Simulation summary

Formula; Space group; System; Functional; Remark; Result
Ti2AlC; P63/mmc; Hf migration by the vacancy mechanism, on Al's site, paired with a vacancy of Al; RPBE on r²SCAN geometries; "the same calculation in r2SCAN missed its lab check; an upper bound; diffusion in real samples may be far faster"; diffusion activation energy at the equilibrium vacancy concentration, bulk Al reference 3.70 eV
Ru2Al3; I4/mmm; K migration by the vacancy mechanism, on Al's site, paired with a vacancy of Al, rich limits set by the pure elements or spontaneous vacancies, ignoring other compounds; optB86b-vdW on r²SCAN geometries; "the same calculation in r2SCAN missed its lab check; an upper bound; diffusion in real samples may be far faster"; "activation energy for diffusion including vacancy formation in the ruthenium-rich limit 2.77 eV; activation energy for diffusion including vacancy formation in the aluminum-rich limit 3.89 eV"
trigonal V2N; P-31m, no. 162; vacancy-mediated migration of Sn, substitutional on the V site, paired with a V vacancy, chemical potentials limited by the elemental phases or spontaneous vacancy formation, competing compounds neglected; PBEsol on r²SCAN geometries; "the same calculation in r2SCAN missed its lab check; diffusion in real samples may be far faster"; "activation energy for diffusion including vacancy formation in the vanadium-rich limit 5.29 eV; activation energy for diffusion including vacancy formation in the nitrogen-rich limit 3.61 eV"
trigonal Ta2C; P-3m1, no. 164; vacancy-mediated migration of Zn, Ta sublattice, paired with V_Ta, rich limits at the elemental references or the onset of spontaneous vacancy formation, other compounds not considered; RPBE on r²SCAN geometries; "the same calculation in r2SCAN missed its lab check; diffusion in real samples may be far faster"; "activation energy for diffusion including vacancy formation in the tantalum-rich limit 7.85 eV; activation energy for diffusion including vacancy formation in the carbon-rich limit 6.86 eV"
tetragonal Ti2CN; I41/amd, no. 141; vacancy-mediated migration of Ca, alloy with ordered site occupancy, diffusing atom at a Ti lattice site, forming a pair with a missing Ti atom; PBEsol on r²SCAN geometries; "the same calculation in r2SCAN missed its lab check; diffusion in real samples may be far faster"; diffusion activation energy at the equilibrium vacancy concentration, bulk Ti reference 10.52 eV
orthorhombic TiSi; Pnma, no. 62; vacancy-mediated migration of Ge, Si-site substitution plus Si vacancy, b < c < a cell convention, element-rich limits at the elemental phases or spontaneous vacancy onset, ignoring other compounds; PBEsol on r²SCAN geometries; "the same calculation in r2SCAN missed its lab check; diffusion in real samples may be far faster"; "activation energy for diffusion including vacancy formation in the titanium-rich limit 4.14 eV; activation energy for diffusion including vacancy formation in the silicon-rich limit 5.85 eV"
trigonal Ta2N; P-31m, no. 162; vacancy-mediated migration of Be, Ta sublattice, paired with V_Ta, rich limits at the elemental references or the onset of spontaneous vacancy formation, other compounds not considered; r²SCAN; "this method missed its lab check; diffusion in real samples may be far faster"; "activation energy for diffusion including vacancy formation in the tantalum-rich limit 5.37 eV; activation energy for diffusion including vacancy formation in the nitrogen-rich limit 3.83 eV"
TiTaN2; I41/amd; Pd migration by the vacancy mechanism, an ordered alloy, on N's site, paired with a vacancy of N; RPBE on r²SCAN geometries; "the same calculation in r2SCAN missed its lab check; diffusion in real samples may be far faster"; E_a for diffusion, equilibrium c_v, vs. N2 3.72 eV
cubic AuAl2; Fm-3m, no. 225; vacancy-mediated migration of Si, Al sublattice, paired with V_Al, rich limits at the elemental references or the onset of spontaneous vacancy formation, other compounds not considered; RPBE on r²SCAN geometries; "the same calculation in r2SCAN missed its lab check; diffusion in real samples may be far faster"; "activation energy for diffusion including vacancy formation in the gold-rich limit 1.68 eV; activation energy for diffusion including vacancy formation in the aluminum-rich limit 2.31 eV"